Simulation summary

1. clean platinum (111) surface, ordered monolayer of the alkyne C8H6 (R-C≡CH → RCC* + ½ H2, R = phenyl), molecules packed at 4.28 per nm², 2 to a cell: r²SCAN+rVV10 on rev-vdW-DF2 geometries (remark: not checked against measurements) reaction energy per molecule (from the uncoated surface and the gas, negative if favourable) -1.91 eV, work function of the uncoated surface 5.83 eV
2. clean silver (111) surface, ordered monolayer of the alkyne C14H26 (R-C≡CH → RCC* + ½ H2, R = dodecyl), molecules packed at 5.56 per nm², 2 to a cell: rev-vdW-DF2 (remark: not checked against measurements) reaction energy per molecule (from the uncoated surface and the gas, negative if favourable) -1.00 eV, reaction energy per area (from the uncoated surface and the gas, negative if favourable) -5.6 eV/nm², work function of the uncoated surface 4.77 eV
3. clean monoclinic ZrO2(-111), ordered monolayer of the phosphonic acid C12H24F3O3P (R-PO(OH)2 → RPO3H* + H*, R = 12,12,12-trifluorododecyl, H* on a surface anion), molecules packed at 4.51 per nm², 2 to a cell: BEEF-vdW on rev-vdW-DF2 geometries (remark: not checked against measurements; a proton has passed between the heads, so the equation gives their average form) reaction energy per molecule (from the uncoated surface and the gas, negative if favourable) -2.43 eV
4. clean aluminum (111) surface, ordered monolayer of the phosphonic acid C2H7O3P (R-PO(OH)2 → RPO3H* + ½ H2, R = ethyl), molecules packed at 3.63 per nm², 1 to a cell: r²SCAN+rVV10 on rev-vdW-DF2 geometries (remark: not checked against measurements; a thicker slab binds a little more weakly) reaction energy per molecule (from the uncoated surface and the gas, negative if favourable) -2.66 eV
5. clean hexagonal La2O3(0001), ordered monolayer of the phosphonic acid C12H27O3P (R-PO(OH)2 → RPO3H* + H*, R = dodecyl, H* on a surface anion), molecules packed at 2.99 per nm², 2 to a cell: r²SCAN+rVV10 on rev-vdW-DF2 geometries (remark: not checked against measurements; protons moved, so the layer isn't quite the equation's product; includes a rearrangement of the surface) reaction energy per molecule (from the uncoated surface and the gas, negative if favourable) -4.85 eV
6. bare rutile SnO2(110), ordered monolayer of the carboxylic acid C7H5F9O2 (R-COOH → RCOO* + H*, R = 1H,1H,2H,2H-perfluorohexyl, H* on a surface anion), 3.11 molecules per nm², 2 per cell: rev-vdW-DF2 (remark: not checked against measurements; sensitive to the slab's thickness) reaction energy per molecule (from the uncoated surface and the gas, negative if favourable) -2.69 eV, reaction energy per area (from the uncoated surface and the gas, negative if favourable) -8.4 eV/nm²
7. bare TiO2(110) in the rutile structure, ordered monolayer of the thiol C11H24OS (R-SH → RS* + H*, R = 11-hydroxyundecyl, H* on a surface anion), molecules packed at 5.23 per nm², 2 to a cell: rev-vdW-DF2 (remark: not checked against measurements; sensitive to the slab's thickness; not every molecule is bonded to the surface; protons moved, so the layer isn't quite the equation's product) reaction energy per molecule (from the uncoated surface and the gas, negative if favourable) -1.57 eV, reaction energy per area (from the uncoated surface and the gas, negative if favourable) -8.2 eV/nm²
8. pristine (10-10) face of AlN, ordered monolayer of the carboxylic acid C5H10O2 (R-COOH → RCOO* + H*, R = butyl, H* on a surface anion), molecules packed at 2.59 per nm², 2 to a cell: BEEF-vdW on rev-vdW-DF2 geometries (remark: not checked against measurements) reaction energy per molecule (from the uncoated surface and the gas, negative if favourable) -4.56 eV
9. pristine (10-10) face of GaN, ordered monolayer of the phosphonic acid C6H2F5O3P (R-PO(OH)2 → RPO3H* + H*, R = pentafluorophenyl, H* on a surface anion), molecules packed at 2.43 per nm², 2 to a cell: BEEF-vdW on rev-vdW-DF2 geometries (remark: not checked against measurements; protons moved, so the layer isn't quite the equation's product) reaction energy per molecule (from the uncoated surface and the gas, negative if favourable) -5.13 eV
10. clean rhodium (111) surface, ordered monolayer of the amine C4H11N (R-NH2 → RNH2*, R = butyl), molecules packed at 4.6 per nm², 2 to a cell: BEEF-vdW on rev-vdW-DF2 geometries (remark: not checked against measurements) reaction energy per molecule (from the uncoated surface and the gas, negative if favourable) -0.86 eV, work function of the uncoated surface 5.36 eV
11. bare tetragonal SrTiO3(001), SrO-ended, ordered monolayer of the carboxylic acid C13H26O2 (R-COOH → RCOO* + H*, R = dodecyl, H* on a surface anion), molecules packed at 3.3 per nm², 1 to a cell: BEEF-vdW on rev-vdW-DF2 geometries (remark: not checked against measurements) reaction energy per molecule (from the uncoated surface and the gas, negative if favourable) -2.82 eV
12. Al2O3(1-102) (α phase, clean surface), ordered monolayer of the alcohol C8H18O (R-OH → RO* + H*, R = octyl, H* on a surface anion), molecules packed at 2.74 per nm², 2 to a cell: optB88-vdW on rev-vdW-DF2 geometries (remark: not checked against measurements) reaction energy per molecule (from the uncoated surface and the gas, negative if favourable) -2.67 eV